[ωB97X-D3(BJ)] gaseous CFBr2I⁻, doublet, anion of: dibromofluoroiodomethane: angle subtended at C by F and I = 106 deg